Simulation summary

TiFeIrGa (space group F-43m, #216) was studied in r2SCAN, where its ρ_calc equals 11.43 g/cm³, its signed distance to the hull of all other phases (positive above) equals 46 meV per atom and its cohesive energy equals 5.43 eV per atom.
Within r2SCAN, Na2Ba2O (space group P63/mmc) is found to have a ρ_calc of 2.69 g/cm³, a signed distance to the hull of all other phases (positive above) of 81 meV per atom, a cohesive energy of 2.87 eV per atom and a density of states at the Fermi level of 0.41 per eV per atom.
Sr2AlNbO6 (space group Fm-3m) was studied in r2SCAN, where its ρ_calc equals 5.50 g/cm³, its signed distance to the hull of all other phases (positive above) equals -47 meV per atom and its cohesive energy equals 6.36 eV per atom.
Within r2SCAN, KTl2La3Se6 (space group P-3m1) is found to have a ρ_calc of 5.71 g/cm³, a signed distance to the hull of all other phases (positive above) of 0 meV per atom and a cohesive energy of 4.48 eV per atom.
Mg₂HgTe₃ (space group P6₁, #169) was studied in r2SCAN, where its ρ_calc equals 5.09 g/cm³, its signed distance to the hull of all other phases (positive above) equals 13 meV per atom and its cohesive energy equals 2.54 eV per atom.
Within r2SCAN, Nb₃Mo (space group Fm-3m, #225) is found to have a ρ_calc of 9.00 g/cm³, a signed distance to the hull of all other phases (positive above) of 21 meV per atom, a cohesive energy of 6.26 eV per atom and a density of states at the Fermi level of 1.08 per eV per atom.
Within r2SCAN+U, Zn₅Ni₂O₉ (space group I4₁/acd, #142) is found to have a ρ_calc of 6.08 g/cm³ and a signed distance to the hull of all other phases (positive above) of 114 meV per atom.
YAsO₃ (space group C2/c, #15) was studied in r2SCAN+rVV10, where its ρ_calc equals 5.12 g/cm³, its signed distance to the hull of all other phases (positive above) equals 16 meV per atom and its cohesive energy equals 5.89 eV per atom.
Within r2SCAN, HfMn₆GaSn₅ (space group P-6m2, #187) is found to have a ρ_calc of 8.32 g/cm³, a signed distance to the hull of all other phases (positive above) of 24 meV per atom, a cohesive energy of 3.57 eV per atom and a density of states at the Fermi level of 0.59 per eV per atom.
Tb₃Ge₂ReO₁₂ (space group I4₁/a, #88) (no spin) was studied in r2SCAN, where its ρ_calc equals 7.67 g/cm³.
Within r2SCAN, Re₂GeSi (space group P-6m2, #187) is found to have a ρ_calc of 13.33 g/cm³, a signed distance to the hull of all other phases (positive above) of 209 meV per atom, a cohesive energy of 5.81 eV per atom and a density of states at the Fermi level of 0.29 per eV per atom.
MoRe3 (space group P63/mmc) was studied in r2SCAN, where its ρ_calc equals 18.17 g/cm³, its cohesive energy equals 6.92 eV per atom and its density of states at the Fermi level equals 1.065 per eV per atom.
GaSO3Cl2F (space group P1) was studied in r2SCAN+rVV10, where its ρ_calc equals 2.52 g/cm³, its signed distance to the hull of all other phases (positive above) equals 33 meV per atom and its cohesive energy equals 3.79 eV per atom.
CaGa₂O₄ (calcium gallate) (space group Pnma, #62) was studied in PBEsol, where its ρ_calc equals 4.69 g/cm³ and its signed distance to the hull of all other phases (positive above) equals 17 meV per atom.
Ca₄ZrN₃ (space group R-3m, #166) was studied in r2SCAN, where its ρ_calc equals 3.13 g/cm³, its signed distance to the hull of all other phases (positive above) equals 61 meV per atom, its cohesive energy equals 4.71 eV per atom and its density of states at the Fermi level equals 0.30 per eV per atom.
Within r2SCAN, SnGeTe2 (space group R3m) is found to have a ρ_calc of 6.08 g/cm³, a signed distance to the hull of all other phases (positive above) of 35 meV per atom and a cohesive energy of 3.05 eV per atom.
Within r2SCAN+rVV10, AgBi₄Te₂ (space group R3m, #160) is found to have a ρ_calc of 8.92 g/cm³, a signed distance to the hull of all other phases (positive above) of 44 meV per atom, a cohesive energy of 2.71 eV per atom and a density of states at the Fermi level of 0.111 per eV per atom.
BeGeSb₂ (space group I-42d, #122) was studied in r2SCAN+rVV10, where its ρ_calc equals 5.37 g/cm³, its signed distance to the hull of all other phases (positive above) equals 16 meV per atom and its cohesive energy equals 3.36 eV per atom.
ZnIn₅Sn₂O₁₂ (space group I2₁2₁2₁, #24) was studied in r2SCAN, where its ρ_calc equals 6.88 g/cm³, its signed distance to the hull of all other phases (positive above) equals 45 meV per atom, its cohesive energy equals 4.47 eV per atom and its density of states at the Fermi level equals 0.05 per eV per atom.
Within r2SCAN, LiC6 (space group P6/mmm) is found to have a ρ_calc of 2.22 g/cm³, a signed distance to the hull of all other phases (positive above) of 2 meV per atom, a cohesive energy of 6.78 eV per atom and a density of states at the Fermi level of 0.16 per eV per atom.
Zr₇N₈ (space group Fm-3m, #225) was studied in r2SCAN, where its ρ_calc equals 6.57 g/cm³, its signed distance to the hull of all other phases (positive above) equals 22 meV per atom, its cohesive energy equals 7.08 eV per atom and its density of states at the Fermi level equals 0.19 per eV per atom.
Within r2SCAN, BaFe₄P₁₂ (space group Im-3, #204) is found to have a ρ_calc of 4.96 g/cm³, a signed distance to the hull of all other phases (positive above) of 83 meV per atom, a cohesive energy of 4.04 eV per atom and a density of states at the Fermi level of 0.28 per eV per atom.
Within r2SCAN, AgAuI₂ (space group Cc, #9) is found to have a ρ_calc of 6.53 g/cm³, a signed distance to the hull of all other phases (positive above) of 42 meV per atom and a cohesive energy of 2.38 eV per atom.
When Cu2O (Pn-3m) is measured, the density is 6.04 g/cm³ (298 K) and the cohesive energy is 1094.4 kJ/mol (standard enthalpy of atomisation at 298 K). Within r2SCAN+rVV10, Cu₂O (copper(I) oxide) (space group Pn-3m, #224) is found to have a ρ_calc of 6.28 g/cm³, a signed distance to the hull of all other phases (positive above) of 49 meV per atom and a cohesive energy of 4.19 eV per atom.
Within r2SCAN+rVV10, NaGaGeAs₂ (space group R3m, #160) is found to have a ρ_calc of 4.59 g/cm³, a signed distance to the hull of all other phases (positive above) of -4 meV per atom and a cohesive energy of 3.27 eV per atom.
HgZnTe2 (space group I-42d) was studied in r2SCAN+rVV10, where its ρ_calc equals 6.94 g/cm³, its signed distance to the hull of all other phases (positive above) equals 3 meV per atom and its cohesive energy equals 2.20 eV per atom.
KGe2AsTe (space group P42) was studied in r2SCAN, where its ρ_calc equals 4.38 g/cm³, its signed distance to the hull of all other phases (positive above) equals 120 meV per atom and its cohesive energy equals 3.11 eV per atom.
Within r2SCAN, GaAlSiO₄ (space group Pna2₁, #33) is found to have a ρ_calc of 3.10 g/cm³, a signed distance to the hull of all other phases (positive above) of 122 meV per atom and a cohesive energy of 5.82 eV per atom.
Li₅AgB₆C₆ (space group R-3m, #166) was studied in r2SCAN, where its ρ_calc equals 3.23 g/cm³, its signed distance to the hull of all other phases (positive above) equals 52 meV per atom and its cohesive energy equals 5.53 eV per atom.
Within optB86b-vdW, Ge₃Se₄ (space group R-3m, #166) is found to have a ρ_calc of 5.68 g/cm³, a signed distance to the hull of all other phases (positive above) of 14 meV per atom and a density of states at the Fermi level of 0.49 per eV per atom.
Within r2SCAN, AgCdGaSiP₂S₂ (space group P-42₁m, #113) is found to have a ρ_calc of 4.27 g/cm³, a signed distance to the hull of all other phases (positive above) of 38 meV per atom and a cohesive energy of 3.50 eV per atom.
Within r2SCAN, CaSiTeO₆ (space group P-6c2, #188) is found to have a ρ_calc of 4.52 g/cm³, a signed distance to the hull of all other phases (positive above) of 18 meV per atom and a cohesive energy of 5.19 eV per atom.